When the band of the rock of CH3 bonded to N (mixed with the skeletal bend at N bonded to two C and two Ru; Hf-N stretch of N bonded to two C and Hf; the 4th highest in wavenumber of 4 such; 2 modes per cell) at the reacting site after the step Hf(NMe2)4 → Hf(NMe2)3* + NMe2* on clean (0001) surface of ruthenium (1.0 nm² surface cell) is calculated with GGA-PBEsol (remark: not checked against measurements; the product may have lower forms), the infrared intensity per cell for polarization perpendicular to the surface is 4.0 km/mol.
We ran LAK on r2SCAN geometries on an O atom (bonded to 2 In, 1 Ga and 1 Zn; 3.00 Å from the defect) at interstitial H (charge -1; as a hydroxyl; nearest metals Zn at 2.5 Å, Zn at 2.6 Å, Ga at 2.7 Å, In at 2.8 Å and Ga at 3.0 Å) in amorphous In-Ga-Zn-O (In:Ga:Zn = 2:1:1) (remark: such values missed their lab check; a learned potential made the glass; the structure isn't a minimum in HSE06; metals trap two of the electrons, and in HSE06 such forms are almost never as stable as charge +1; includes a lasting rearrangement of the glass) and found that its NQCC C_Q for ¹⁷O is 1.45 MHz.
We ran LAK on interstitial N in a stack of amorphous Al2O3 between Mo(110) electrodes with 6.2 more O per nm² (1.3 Å from the electrode's outer plane at interface 1, 8.9×10¹³ per cm²) (remark: one site in one model; the defect moves or rebonds away from this site; not checked against measurements) and found that its formation energy with EF at the electrode Fermi level, relative to N2 molecules is -2.11 eV.
When the reaction O-H* + GaMe3 → O-GaMe2* + CH4 (GaMe3 = trimethylgallium) on a-Al2O3 with a surface OH coverage of 7.2 per nm² (A = 1.11 nm², P = 10 Pa) is calculated with transition-state theory on HSE06-D3(BJ)//r2SCAN+rVV10 (remark: r2SCAN+rVV10 missed its lab check on sticking probabilities; includes a surface proton's move; one patch of a glass that a learned potential made; the slab has a lower form), the log10 of net reaction events per site per second at 150 °C, disregarding competing reactions is 4.4, the log10 of net reaction events per site per second at 250 °C, disregarding competing reactions is 4.3, the log10 of net reaction events per site per second at 350 °C, disregarding competing reactions is 4.2 and the log10 of net reaction events per site per second at 450 °C, disregarding competing reactions is 4.0.